Within DFT-r2SCAN, an orthorhombic BaSiSr(101) slab (#62) (Ba-terminated, with Si beneath) is found to have a surface energy of 0.60 J m-2.
an orthorhombic Gd2IrO6(120) slab (#19) (terminated by half a plane of O, with half a plane of O, O, IrO, O, Gd2IrO7 and Gd beneath) was studied in DFT-r2SCAN, where its surface energy equals 1.09 J m-2.